First-principles data

compound  space group  system  theory  remark  result
amorphous In-Ga-Zn oxide (In:Ga:Zn = 1:3:2)  -  O atom (bonded to 3 Ga and 1 Zn at 1.89 to 2.08 Å), defect-free, quenched sample 3  LAK on r²SCAN geometries  such values missed their lab check; a learned potential made the glass  C_Q (e²qQ/h) of ¹⁷O 1.59 MHz
a-InGaZnO4 at a low density of 4.75 g/cm³  -  In atom (bonded to 5 O; 3.79 Å from the defect) at an O vacancy (charge +2; the missing O was bonded to 2 In and 1 Ga; nearest metals Ga at 1.7 Å, In at 2.5 Å, In at 2.7 Å, Zn at 3.1 Å and In at 3.4 Å)  r²SCAN  such values missed their lab check, which had only other elements; a learned potential made the glass  ¹¹⁵In NQCC (C_Q) 198 MHz; ηQ 0.80
gaseous V(NEtMe)3  -  name: tris(ethylmethylamido)vanadium  ωB97M-V without VV10//ωB97X-D3(BJ)  not checked against measurements  mean static electronic polarizability ⟨α⟩ 27.2 Å^3
gaseous Mo(MeCp)(NO)  -  name: (methylcyclopentadienyl)(nitrosyl)molybdenum  B2GP-PLYP-D3(BJ)//ωB97X-D3(BJ)  not checked against measurements; spin-contaminated  vertical detachment energy (VDE) of the anion 1.57 eV
near-interface N DB (backed by 2 Si) in the SiO2/Si3N4 stack  -  6.0 Å from interface 2 on the amorphous Si3N4 side  HSE  one site in one model; this method missed its lab check  (0/-1) charge transition level above the VBM of amorphous Si3N4 1.36 eV
aqueous dissociation ([Ba(NH3)(H2O)8]^2+ = [Ba(NH3)(OH)(H2O)5]^+ + 2 H2O + H^+)  -  -  r²SCAN-D4/SMD//B3LYP-D4 with 12 explicit outer waters  the same calculation in ωB97M-V/SMD missed its lab check; the method's mean absolute error on like measurements is 2.6 log units  acid ionization constant (pK_a) at 25 °C 10.5
stack of 3 MoSe2 monolayers arranged AbA, BcB, CaC from bottom to top  -  stacking listed bottom to top, anions in uppercase  LDA  not checked against measurements  vdW gap d_vdW between layers 1 and 2 from the bottom (atomic plane to atomic plane) 3.041 Å; vdW gap d_vdW between layers 2 and 3 from the bottom (atomic plane to atomic plane) 3.041 Å
NH2/NH-terminated amorphous Si3N4 (4.3 NH2/nm², 4.3 NH/nm²)  -  H2O adsorbed on a full inhibitor layer of acetic acid (bound by AcOH + NH2* → C2H3O2* + NH3; 4.3 per nm²), surface cell area 1.16 nm², p = 10 Pa  transition-state theory on r²SCAN+rVV10  this method missed its lab check on layers' densities and losses; one patch of a glass that a learned potential made; the slab has a lower form  log10 of the equilibrium fractional coverage by the intact molecule at 250 °C, ignoring reactions -6.1
LaRh2P2  #129  at the r2SCAN equilibrium geometry  HSE  -  average carrier speed at the Fermi level 5.45 ×10⁵ m/s
amorphous In-Ga-Zn oxide (In:Ga:Zn = 2:1:1)  -  O atom (bonded to 1 In and 2 Ga; 3.64 Å from the defect) at an O vacancy holding one H (charge -1; as H on metal; the missing O was bonded to 1 In and 2 Ga; nearest metals Ga at 1.8 Å, In at 2.1 Å, Ga at 2.7 Å, In at 3.2 Å and Zn at 3.3 Å)  r²SCAN  such values missed their lab check; a learned potential made the glass; it may ionize in a larger cell; metals trap two of the electrons, and in HSE06 such forms are almost never as stable as charge +1; includes a lasting rearrangement of the glass  C_Q (e²qQ/h) of ¹⁷O 4.48 MHz; ηQ 0.73
cassiterite (tin(IV) oxide)  -  Au_{i}  r²SCAN with HSE06 band edges  a lower state may be missing; spin-orbit coupling matters here, and is left out; less sure for a partly filled d or f shell; a charge may not be stable; an unsure finite-size correction; the carriers may be the host's own; the host's gap may be too narrow  transition level (+3/+4) above Ev 0.22 eV; transition level (+3/+4) below Ec 2.63 eV
amorphous In-Ga-Zn oxide (In:Ga:Zn = 2:1:2)  -  In atom (neighbours O at 2.07, 2.11, 2.21, 2.27, 2.35 and 2.58 Å; nearest metal Zn at 3.04 Å; 5.05 Å from the defect) at an O vacancy holding one H (charge 0; as H on metal; the missing O was bonded to 1 In, 1 Ga and 1 Zn; nearest metals Ga at 1.8 Å, Zn at 1.9 Å, In at 2.7 Å, Zn at 3.0 Å and Zn at 3.3 Å)  LAK on r²SCAN geometries  a learned potential made the glass; it may ionize in a larger cell; this form is never the stable one in HSE06  s-like net spin within the atom's PAW radius 0.003 electrons; l = 1 projected spin population in the atom's PAW augmentation sphere 0.002 electrons; on-site d spin population (PAW sphere) 0.001 electrons
NHNH adsorbed on TiN(100) exposing both N and Ti atoms  -  -  RPBE//rev-vdW-DF2  the same calculation in rev-vdW-DF2 missed its lab check  adsorbate binding energy (negative = attractive) -1.32 eV; formation energy w.r.t. NH3(g) + H2(g) 1.94 eV
uncovered (111) face of copper  -  surface Cu atom (bonded to 9 Cu, and to N of the adsorbate; 0.2 Å above the adsorbate-free surface's top heavy atom; one of 2 alike) beside the adsorbed product of the step Ti(NMe2)4 → Ti(NMe2)3* + NMe2*, adsorbed at an areal density of 1.14/nm²  r²SCAN on r²SCAN+rVV10 geometries  the product may have lower forms  atoms-in-molecules (AIM) charge on Cu in the ground state 0.18 e; Q_Bader of Cu (final state, incl. core-hole charge) 0.67 e
a 5-atom Ti cluster on a free monolayer of MoS2, with one top S in 16 missing  -  unreacted with the surface  GGA-PBEsol  the same calculation in r2SCAN+rVV10 missed its lab check; rests on an intact structure that is metastable against reacting with the surface; the flat form isn't level  energy of the heaped or upright form less the flat-lying form 1.05 eV
carbon (C)  #227  F_{C}  DD-RSH-CAM  -  ZPL position for hole capture by a center of charge -1 3.65 eV; structural relaxation energy after a defect of charge -1 captures a hole 0.07 eV; Eem (radiative h⁺ capture, initial charge -1) 3.59 eV; photoluminescence linewidth at 300 K for recombination of a valence-band hole with the defect in charge state -1 0.14 eV
methylated amorphous SiO2 (a model of SiOCH), with 2.8 Si-CH3 and 1.4 OH per nm²  -  reaction O-H* + Ir(acac)3 → O-Ir(acac)2* + Hacac (Ir(acac)3 = tris(acetylacetonato)iridium) at a full inhibitor layer of (dimethylamino)trimethylsilane (bound by SiMe3(NMe2) + H* → SiC3H9* + C2H7N; 0.7 per nm²), 1.45 nm² cell, gas at 10 Pa  transition-state theory on rev-vdW-DF2//r²SCAN+rVV10  not checked against measurements; crowded by its periodic images; one patch of a glass that a learned potential made; the product can fall back, so it assumes a further step that takes 1 s; the slab may have a lower form; with estimated vibrations  log10(r_net / s⁻¹) per site at 150 °C, competing reactions neglected -27.6; log10(r_net / s⁻¹) per site at 250 °C, competing reactions neglected -22.4; log10(r_net / s⁻¹) per site at 350 °C, competing reactions neglected -18.9
cubic calcium difluoride  -  Ru_{i}  DD-RSH-CAM  a lower state may be missing; less sure for a partly filled d or f shell; a charge may not be stable; the host's gap may be too wide; this method missed its lab check  acceptor level (-1/0) above Ev 11.45 eV; acceptor level (-1/0) below Ec 1.89 eV; double acceptor level (-2/-1) above Ev 11.59 eV; double acceptor level (-2/-1) below Ec 1.75 eV
1L WSSe (Se-W-S, Se side down) on 1L MoSe2 in the AbA BcB configuration  -  stacking notation starts at the bottom, capitals mark anions, common in-plane lattice imposed on the layers  HSE06 on r²SCAN+rVV10 geometries  not checked against measurements  VBM at Γ relative to the vacuum level above -6.072 eV; layer 1 contribution to the VBM (layers counted from the bottom) 14 %; layer 2 contribution to the VBM (layers counted from the bottom) 86 %; E_CBM(0.55 Γ→K) − E_vac (top side) -4.389 eV; contribution of layer 1 from the bottom to the conduction band minimum 87 %; contribution of layer 2 from the bottom to the conduction band minimum 13 %
CuAuSn  #139  -  LAK  not checked against measurements  total Fermi surface area, summed over both spins 27.6 Å⁻²; average carrier speed at the Fermi level 12.1 ×10⁵ m/s; electronic density of states at the Fermi energy, N(EF) 0.276 states/(eV atom)
Al2Ca  #227  V_Al-V_Ca divacancy  RPBE  the same calculation in r2SCAN missed its lab check on diffusion in compounds  effective energy of formation of the defect at 300 °C, stoichiometric crystal 2.33 eV
F-43m SiGe host with gallium incorporated at 1.56% of the germanium lattice positions (3.7×10²⁰ cm⁻³)  -  ordered alloy phase, periodic dopants in the neutral charge state, lattice vectors of the r2SCAN-relaxed undoped host  r²SCAN  not checked against measurements  mean Δa/a0 (free cell) 0.007 %; dopant-induced linear strain normalized to dopant density 0.19 Å^3; theoretical lattice-strain component of ΔEg upon doping 0.000 eV
Rh + Cs system (two neutral atoms in free space)  -  lowest-energy state found, with respect to the isolated atoms  scalar-relativistic r²SCAN  not checked against measurements  interaction energy ΔE_int at 0.35 Å 9123.8 eV; interaction energy ΔE_int at 0.4 Å 6320.4 eV; interaction energy ΔE_int at 0.45 Å 4572.5 eV; interaction energy ΔE_int at 0.5 Å 3392.1 eV; interaction energy ΔE_int at 0.6 Å 1922.0 eV; interaction energy ΔE_int at 0.7 Å 1112.2 eV
reaction Co(Me-amd)* → Co(CH3NC(CH3)NCH2)* + H* on Co(0001)  -  Me-amd: N,N'-dimethylacetamidinate  harmonic transition-state theory on r²SCAN+rVV10//rev-vdW-DF2  the same calculation in rev-vdW-DF2 missed its lab check on barriers  log10 of the rate constant of the forward reaction in s⁻¹ at 200 °C 8.6; log10 of the rate constant of the forward reaction in s⁻¹ at 300 °C 9.4; log10 of the rate constant of the forward reaction in s⁻¹ at 400 °C 10.0; log10 of the reverse rate constant in s⁻¹ at 300 °C, per site at unit coverages 3.9